## alpha-Sn (Fd-3m), (111) surface, 15.1 Å film, hydrogen-capped
DFT-PBEsol results
remark: doubtful
average DOS within approximately ±0.2 eV of the Fermi level: 0.025 states/eV per atom

## Ru3Pt (Imm2)
DFT (LDA) results
remark: doubtful: it includes the strain energy of another functional's geometry
mixing energy relative to Ru and Pt in the P63/mmc structure: 37.35 meV per atom

## CdI2-type SnSe2, 2D sheet, 2-layer-thick film
DFT (LDA) results
E_vac − E_VBM: 6.1 eV

## fluorite-type PtAl2 (Fm-3m), (1 1 0) face, 8.3-Å-thick slab
DFT-PBEsol results
mean nearest-neighbor separation: 2.504 Å
vertical distance between the film's topmost and bottommost nuclei: 6.085 Å
separation of the closest pair of atoms: 2.503 Å

## Lu2TaNbO8 (P2), Br on the O site (BrO) (site 1 of 4), 1 of 16 replaced
BLYP results
calculated largest gap near EF: 3.147 eV
calculated E_gap (HOMO-LUMO): 0.312 eV

## MoCoSi (F-43m), (1 1 0) face, 7.8-Å-thick slab
DFT (r2SCAN) results
conduction band minimum below the vacuum level: 4.7 eV

## Al3BN4 (P-42m), neutral Al vacancy (VAl) (site 1 of 2), biaxially strained by +2.4% in the (001) plane, supercell of 32 atoms, pure-element chemical potentials
PW91 results
remark: doubtful: it includes the strain energy of another functional's geometry
defect formation energy: 7.7 eV

## Ge2PBr, Se on the Br site (SeBr) in a sheet, 1 of 8 replaced
DFT-PBEsol results
calculated largest gap near EF: 1.021 eV
calculated E_gap (HOMO-LUMO): 0.000 eV

## InSe, 2D sheet
PBE0@PBE results
calculated band gap: 3.1 eV

## InGa4AlN6 (Cm), (0 1 0) face, 14.7-Å-thick slab
DFT-PBE results
surface formation energy: 1.5 J/m^2

## Na4Br3Cl (Pm-3m)
PET-OMAD-S (machine-learned potential) results
cell volume per atom: 25 Å3/atom

## FeRh, (110)-oriented slab, approximately 11 Å thick
DFT-PBE results
a-axis length: 3.008 Å
b: 4.254 Å
mean nearest-neighbor separation: 2.566 Å
height difference Δz between the highest and lowest atoms: 8.582 Å

## Cd2SSe (P3m1), neutral Se self-interstitial (Se_i), 36-atom supercell
hybrid DFT (HSE06) results
calculated largest gap near EF: 1.535 eV
calculated E_gap (HOMO-LUMO): 1.535 eV

## CoNiGeSi (Pmn2_1)
PET-OMat-S (machine-learned potential) results
remark: without LO-TO splitting
maximum zone-center phonon frequency (no LO-TO splitting): 398 cm⁻¹

## BeCdSn2P4 (I-4), (100) surface, 14.2 Å film
PBE+D3 results
conduction band minimum below the vacuum level: 4.5 eV

## Pb2SSe (R-3m), (11-20) face, 8.6-Å-thick slab
SevenNet-0 (machine-learned potential) results
surface formation energy: 0.2 J/m^2

## Be3CuO4 (Amm2), Cl on the O site (ClO) (next to 4 Be), 1 of 16 replaced
DFT-PBE results
net spin magnetization integrated over the cell: 2.953 Bohr magnetons
max. atomic spin moment ms: 0.483 Bohr magnetons

## Janus SnSSe (P3m1), 2D sheet, 1L nanosheet
hybrid DFT (HSE06) results
remark: doubtful
E_vac − E_VBM: 6.8 eV

## Al (Fm-3m)
rSCAN results
average DOS within approximately ±0.4 eV of the Fermi level: 0.376 states/eV per atom

## SnGeCSiO8 (Imm2)
DFT-PBEsol results
Γ-point frequency of the computational cell's topmost phonon branch: 2450 cm⁻¹
directional harmonic mean hole mass ⟨1/mh*⟩⁻¹: 2.828 m₀

## MoP2 (Cmc2_1), (1 0 0) face, 9.4-Å-thick slab
DFT-PBE results
remark: doubtful: it includes the strain energy of another functional's geometry
surface formation energy: 2.2 J/m^2

## MgZnO2 (Pmn21), (100) surface, 6.5 Å film
rigid-ion Morse (force field) results
surface formation energy: 1.3 J/m^2

## FeCo2O4 (Imma), Mn on the Co site (MnCo) (4-fold site), 12.5% Mn-doped
DFT (r2SCAN) results
a-axis length: 5.807 Å
b: 5.884 Å
c lattice constant: 8.284 Å
average distance from the impurity site to the 4 nearest atoms: 2.000 Å
volumetric strain based on volume per atom: 1.115 %

## L12 Fe3Ga, (1 1 1) face, 4.2-Å-thick slab
DFT-PBE results
surface formation energy: 1.8 J/m^2

## Ga2TeSe, sheet
DFT-PBE results
remark: doubtful
E_vac − E_VBM: 5.6 eV

## Nb2CN (R-3m), neutral N vacancy (VN), 28-atom cell, μi = μi(pure element)
PET-MAD-S 1.6 (machine-learned potential) results
defect formation energy: 1.4 eV

## RuCuAl2 (Cmmm), neutral Al-on-Ru antisite defect (AlRu) (next to 8 Al, 3 Cu and 3 Ru), 32-atom supercell
LAK results
average DOS within approximately ±0.4 eV of the Fermi level: 0.274 states/eV per atom

## MoWN2 (P-6m2), (11-20) face, 4.3-Å-thick slab
rev-vdW-DF2 results
calculated band gap: 0.0 eV

## ZrTi4N5 (R-3m)
DFT-PBEsol results
average DOS within approximately ±0.4 eV of the Fermi level: 0.392 states/eV per atom
Hill shear modulus: 189.2 GPa
polycrystalline Young's modulus (Hill): 466.3 GPa
single-crystal elastic constant C11: 524.9 GPa
single-crystal elastic constant C12: 147.5 GPa
single-crystal elastic constant C13: 190.1 GPa

## ZrTi2 (P-6m2), (11-20) face, 11.7-Å-thick slab
DFT (LDA) results
vacuum work function: 4.4 eV

## MgZn5O6 (P31m)
rigid-ion Morse (force field) results
transverse acoustic velocity vT in polycrystalline form: 2.664 km/s
Debye temperature from elastic wave velocities: 394.4 K

## FeCoB2 (I-4m2), (1 0 0) face, 4.4-Å-thick slab
DFT-PBEsol results
surface formation energy: 3.6 J/m^2